Simulation summary

Task: estimate the HISS result for self-trapped holes (a peroxide at charge +2) in amorphous Ga-Zn oxide (Ga:Zn = 1:1) (remark: a learned potential made the glass; not checked against measurements, and a related check on crystals missed).
Answer: std. dev. of the (+2/0) CTL over VBM sites 0.24 eV and σ[ε(+2/0) − Ev] across sites at the VBM 0.22 eV

Task: estimate the HSE06 hybrid DFT result for self-trapped holes (a peroxide at charge +2) in amorphous Ga-Zn oxide (Ga:Zn = 1:2) (remark: a learned potential made the glass; not checked against measurements, and a related check on crystals missed).
Answer: std. dev. of the (+2/0) CTL over VBM sites 0.27 eV and σ[ε(+2/0) − Ev] across sites at the VBM 0.29 eV